First-principles data

Formula	System	Method	Remark	Electric quadrupole coupling constant C_Q of the O-17 nucleus [MHz]	EFG tensor asymmetry
amorphous Ga-Zn mixed oxide with a molar Ga-to-Zn ratio of 5:1	O atom (bonded to 3 Ga; 3.60 Å from the defect) at interstitial H (charge +1; as a hydroxyl; nearest metals Ga at 2.4 Å, Ga at 2.5 Å, Ga at 2.7 Å, Ga at 3.1 Å and Ga at 3.4 Å)	r2SCAN	such values missed their lab check; a learned potential made the glass; includes a lasting rearrangement of the glass	6.36	0.31